Calculated properties

HISS predicts that an O vacancy with added N near the interface of amorphous SiO2 on amorphous InGaZnO4 (1.3 Å into the amorphous InGaZnO4 from interface 1) (remark: one site in one model; shallow levels aren't counted; the passivant doesn't stay bonded at the defect; includes a wider rearrangement of the stack) has an equilibrium charge state for EF = E_VBM of a-InGaZnO4 of 4 e and an equilibrium charge state at EF = EC in a-InGaZnO4 of -1 e.